B1 titanium carbide, N substituting for C (NC), substituted fraction x = 1/16; GGA-PBEsol; DOS within ~0.4 eV of E<sub>F</sub>: 0.172 states/eV per atom